First-principles data

crystal & symmetry & system & functional & remark & defect–dislocation binding energy at midgap E_F, q = 0 at the core and q = +2 in the bulk, positive for attraction [eV] & defect–dislocation binding energy for q = +1, positive for attraction [eV] & defect–dislocation binding energy for q = 0, positive for attraction [eV] & defect–dislocation binding energy for q = -1, positive for attraction [eV] \\
\hline
Si & Fd3̄m & Si interstitial at the 90° Shockley partial dislocation, Burgers vector 1/6⟨112⟩, line along ⟨110⟩, glide plane (111), core structure: glide set, with the double-period reconstruction, one defect per 15.4 Å of line & DFT-r2SCAN & this method missed its lab check & 2.04 & 2.00 & 2.16 & 2.45 \\